{"compound": "NiAs-type IrSn", "method": "HSE06 hybrid DFT", "remark": "doubtful: it includes the strain energy of another functional's geometry", "formation energy from the elements [eV atom⁻¹]": -0.35}
{"compound": "MgHf4N5 (magnesium hafnium nitride)", "space_group": "Immm", "method": "GGA-PBEsol", "remark": "doubtful: two programs disagree under PBEsol", "formation energy from the elements [eV atom⁻¹]": -1.77}
{"compound": "C10H6As4Te4", "space_group": "Fmmm", "method": "HSE06+D3(BJ)", "formation energy from the elements [eV atom⁻¹]": 0.51}
{"compound": "LaAg2Sn2", "space_group": "I4/mmm", "method": "revTPSS", "remark": "doubtful: it includes the strain energy of another functional's geometry", "formation energy from the elements [eV atom⁻¹]": -0.49}
{"compound": "ordered Sn0.25Ge0.75Se", "space_group": "Pmmm", "method": "WC", "remark": "doubtful: it includes the strain energy of another functional's geometry", "formation energy from the elements [eV atom⁻¹]": -0.27}
{"compound": "Sc4IrCoPd2", "space_group": "R-3m", "method": "GGA-PBEsol", "formation energy from the elements [eV atom⁻¹]": -0.78}
{"compound": "CdIn2GeSb4", "space_group": "I-42m", "method": "TM", "remark": "doubtful: it includes the strain energy of another functional's geometry", "formation energy from the elements [eV atom⁻¹]": 0.05}
{"compound": "ScTi4Al5", "space_group": "P4/mmm", "method": "PET-OMat-S (machine-learned potential)", "formation energy from the elements [eV atom⁻¹]": -0.41}
{"compound": "Ca2Ni4AgSb3 (calcium nickel silver antimonide)", "space_group": "P-4m2", "method": "r²SCAN+rVV10", "formation energy from the elements [eV atom⁻¹]": -0.47}
{"compound": "Sc3Se2S", "space_group": "Immm", "method": "PET-MAD-S 1.6 (machine-learned potential)", "formation energy from the elements [eV atom⁻¹]": -1.93}
{"compound": "Sr-Hg-Ga compound SrHg2Ga2", "space_group": "P4/nmm", "method": "GGA-PBEsol", "formation energy from the elements [eV atom⁻¹]": -0.40}
{"compound": "TaB12 (tantalum boride)", "space_group": "Fm-3m", "method": "PET-OMat-S (machine-learned potential)", "formation energy from the elements [eV atom⁻¹]": 0.00}